First-principles data

LDA run on chalcopyrite-type CuN2P finished: volume = 9 Å³/atom
PBEsol run on Br6LiRbTe (space group #149), fixed RbLiTeCl6 cell (remark: without LO-TO splitting) finished: highest zone-center phonon frequency = 325 cm-1
HSE06 run on InNbO2 (space group #166) finished: volume = 14 Å³/atom
HSE06 run on BNiRh2Ti (space group #123) (remark: without LO-TO splitting) finished: highest zone-center phonon frequency = 620 cm-1